{"formula": "cubic Y3ZnC", "sg": "Pm-3m", "xc": "r2SCAN-L", "average volume per atom [Å³/atom]": 23.0}
{"formula": "hexagonal MoAs2", "sg": "P6_3/mmc", "xc": "MACE-MPA-0 (machine-learned potential)", "remark": "doubtful: it relaxed to a cell whose proportions differ from the given one's by over 8%", "heat of formation [eV per atom]": -0.20}